Simulation summary

Formula & Symmetry & System & Theory & Remark & Result \\
\hline
CaSiTeO6 & P312 & - & r2SCAN meta-GGA & signs depend on the cell's orientation & piezoelectric coefficient d14 -3.4 pC/N; piezoelectric coefficient d22 -1.3 pC/N \\
AgAuIn2O4 & P-6m2 & at 600 K & r2SCAN meta-GGA & - & frequency at which the normalised accumulated lattice thermal conductivity for 100 nm crystallites reaches 50% 95 cm-1; frequency at which the normalised accumulated lattice thermal conductivity for 100 nm crystallites reaches 90% 205 cm-1 \\
trigonal MnGeTeO6 & P-31c, No. 163 & - & r2SCAN+U & without LO-TO splitting & highest Γ-point phonon frequency 736 cm-1 \\
tetragonal Ir2LaB2C & I4/mmm, No. 139 & - & r2SCAN meta-GGA & without LO-TO splitting & highest Γ-point phonon frequency 1178 cm-1 \\
MgTa3Ru4 & I4/mmm & - & r2SCAN meta-GGA & - & ωp (E ∥ a) 3.9 eV; c-axis plasma frequency 2.4 eV \\
BaCuScTe3 & Cmcm & - & r2SCAN and r2SCAN+rVV10 & - & static dielectric constant κ 19 \\
orthorhombic lithium nickel phosphate & Cmcm, No. 63 & 600 K & r2SCAN+U & - & intragranular κ_lat along the a axis (grain size 100 nm) 4.0 W/mK; lattice thermal conductivity along the b axis within a single 100 nm grain 3.6 W/mK; intragrain lattice thermal conductivity along c for a grain size of 100 nm 4.2 W/mK \\
monoclinic AlCa2SbO6 & P2_1/c, No. 14 & 300 K & r2SCAN meta-GGA & - & median mean free path of heat carriers 47 nm; median phonon group velocity (heat-carrying modes) 4.2 km/s; median heat-carrier lifetime 9.6 ps \\